## monoclinic BaSrNi2Rh4In8 (P2/m, no. 10)
PET-OMat-S (machine-learned potential) results
remark: without LO-TO splitting
top zone-centre optical mode: 187 1/cm

## rhombohedral SrLa2SnO6 (R-3, no. 148), using the CaLa2SnO6 cell parameters
evGW0@r2SCAN results
computed band-gap energy: 6.7 eV

## tetragonal MgNiPtIn (P4/mmm, no. 123)
DFT (r2SCAN) results
average volume per atom: 15 Å3/atom

## rhombohedral Mg3PtPd8 (R-3m, no. 166)
DFT-PBEsol results
ΔHf: -0.3 eV atom⁻¹

## V3CrAl2C2 (P3m1)
DFT-PBEsol results
density of states within about 0.2 eV of the Fermi energy: 0.600 states/eV per atom

## Li2HgSiS3Se (Cm)
DFT-PBEsol results
D_calc: 4.124 g/cm3
mean nearest-neighbor separation: 2.270 Å
unit cell dimension a: 7.846 Å
b-axis length: 7.752 Å
c-axis length: 6.743 Å
lattice parameter β (conventional cell): 124.9 deg

## orthorhombic Rb3NbSe3Te (Cmc21, no. 36), 40% unlike-species pairs, Cm ordering
DFT-PBEsol results
effective mass of electrons: 1.03 m_e

## tetragonal ZrTiPt2Si2 (P-4m2, no. 115)
rSCAN results
average volume per atom: 18 Å3/atom